Computed values

compound; space group; method; remark; result
K2NiVSe4; Fddd; r2SCAN+rVV10; -; mean combined spin moment of each Ni atom and the polarization it induces 1 μ_B
CoGa₂S₄; I-42m; r2SCAN; -; mean combined spin moment of each Co atom and the polarization it induces 3 μ_B
CrTiO₃(OH); Pmc2₁; r2SCAN+U; -; mean combined spin moment of each Cr atom and the polarization it induces 3 μ_B
NbF4; I4/mmm; r2SCAN+rVV10; -; mean combined spin moment of each Nb atom and the polarization it induces 1 μ_B
V₅Fe₄P₄; I4/m; r2SCAN; -; mean combined spin moment of each Fe atom and the polarization it induces 2.42 μ_B
CoCrO3; R-3; r2SCAN; -; mean combined spin moment of each Cr atom and the polarization it induces 2.9 μ_B
Na₃Bi₂CrSe₆; C2/m; r2SCAN+rVV10; -; mean combined spin moment of each Cr atom and the polarization it induces 3 μ_B
SrAgF₆; P-1; r2SCAN; -; mean combined spin moment of each Ag atom and the polarization it induces 1 μ_B
RbGdBeS₃; Cmcm; r2SCAN+rVV10; -; mean combined spin moment of each Gd atom and the polarization it induces 7 μ_B
Cs₂OsCl₅F; I4mm; r2SCAN+rVV10; -; mean combined spin moment of each Os atom and the polarization it induces 2 μ_B
VPd₄Ag; Pmmm; r2SCAN; -; mean combined spin moment of each V atom and the polarization it induces 1.55 μ_B
RbGd₂AgS₄; Cmcm; r2SCAN+rVV10; -; mean combined spin moment of each Gd atom and the polarization it induces 7 μ_B
LiPbCrO₄; Imma; r2SCAN; -; mean combined spin moment of each Cr atom and the polarization it induces 2.94 μ_B
Zr₂Co₂Al; Cmmm; r2SCAN; -; mean combined spin moment of each Co atom and the polarization it induces 0.52 μ_B
(NH₄)₂FeF₅·H₂O; Pbcn; r2SCAN+U+rVV10; -; mean combined spin moment of each Fe atom and the polarization it induces 5 μ_B
CdMnAl4Se8; P-4; r2SCAN+rVV10; -; mean combined spin moment of each Mn atom and the polarization it induces 5 μ_B
FeGeF4; C2/c; r2SCAN+U+rVV10; -; mean combined spin moment of each Fe atom and the polarization it induces 4 μ_B
Ti₂NbV; F-43m; r2SCAN; -; mean combined spin moment of each V atom and the polarization it induces 2.95 μ_B
YSc₂Al; P4/mmm; r2SCAN; -; mean combined spin moment of each Sc atom and the polarization it induces 0.74 μ_B
TlV₂Cl₆; C2/m; r2SCAN; -; mean combined spin moment of each V atom and the polarization it induces 2.5 μ_B
Ag₂SiF₈; C2/m; r2SCAN; -; mean combined spin moment of each Ag atom and the polarization it induces 1 μ_B
CsRu(PO₄)₂; P-3; r2SCAN; -; mean combined spin moment of each Ru atom and the polarization it induces 3 μ_B
ZnInCrS₄; Imma; r2SCAN; -; mean combined spin moment of each Cr atom and the polarization it induces 3 μ_B
infinite-layer CaCuO₂; -; r2SCAN; With all its spins parallel, the crystal lies 39 meV per spin above this order in r2SCAN, which is far less than in the model. So its spins don't follow the model, and none of these values can be relied on; mean combined spin moment of each Cu atom and the polarization it induces 0.55 μ_B